Si(100)-(2×1), with one H on each dimer atom, etch step (*Si)2(*SiH)SiH + CF2(g) → (*Si)(*SiH)SiH-CF2-*Si (CF2 inserting into the Si-Si back bond), 1.18 nm² cell / r²SCAN+rVV10 (remark: this method missed its lab check on barriers) / activation barrier (from the adsorbed state) 0.16 eV / transition-state energy (relative to the separated reactants) -0.03 eV / reverse barrier 1.76 eV / overall barrier (largest rise from any state to a later one) 0.16 eV
SiO2 (amorphous, free surface OH: 1.4 nm⁻²), etch step (*O)3Si(OH) + HCl(g) → (*O)3SiCl + H2O(g) (HCl replacing OH), surface Si with pre-reaction bonds to O of 1.62, 1.64, 1.64 and 1.66 Å, of which the 1.62 Å one breaks, lateral cell area 1.45 nm² / HSE06-D3(BJ)//r²SCAN+rVV10 (remark: r2SCAN+rVV10 missed its lab check on barriers; one patch of a glass that a learned potential made; one site of one small amorphous model; other bonds change too; the surface is metastable, as it has a lower form) / activation barrier (from the adsorbed state) 1.20 eV / transition-state energy (relative to the separated reactants) 0.81 eV / reverse barrier (from the adsorbed products) 1.06 eV
β-Si3N4(0001), surface coverage 6.0 NH2 nm⁻² and 6.0 NH nm⁻², reaction N-H* + Mo(NtBu)2(NMe2)2 → N-Mo(NtBu)2(NMe2)* + HNMe2 (first ligand exchange), slab model with a 1.50 nm² lateral cell / r²SCAN+rVV10 (remark: this method missed its lab check on barriers) / activation barrier (from the adsorbed state) 0.83 eV / transition-state energy (relative to the separated reactants) 0.03 eV / reverse barrier (from the adsorbed products) 0.59 eV
clean Ge(111)-2×2 with adatoms, reaction SiH2Cl2(g) → SiHCl2* + H* (dissociative adsorption; SiHCl2 goes to the Ge rest atom and H to the Ge adatom) at an adatom and the nearest rest atom (bare Ge and bare Ge), 1.66 nm² cell / HSE06-D3(BJ)//r²SCAN+rVV10 (remark: r2SCAN+rVV10 missed its lab check on barriers) / activation barrier (from the adsorbed state) 0.64 eV / transition-state energy (relative to the separated reactants) 0.07 eV / reverse barrier 0.55 eV / overall barrier (largest rise from any state to a later one) 0.64 eV
otherwise clean Si(001)-(2×1) surface, reaction BH2* → BH* + H* (decomposition of an adsorbed fragment; the group's H moves to a surface Si atom that is three or more bonds from its site, and its B atom bonds to a surface Ge atom that is bonded to its site) at the two atoms of one dimer (Ge-BH2 and Ge-H), slab model with a 2.36 nm² lateral cell / rev-vdW-DF2//r²SCAN+rVV10 (remark: r2SCAN+rVV10 missed its lab check on barriers; a state with two lone dangling bonds may have a lower, spin-polarized form; the surface rearranged as it relaxed) / activation barrier 1.45 eV / reverse barrier 1.02 eV